β-PbO2 (P42/mnm), type: fluorite | the RPA on a second structure type (on r2SCAN's orbitals) | relative energy of the fluorite form by the RPA 102 meV per atom | absolute RPA energy difference from the fluorite form 102 meV per atom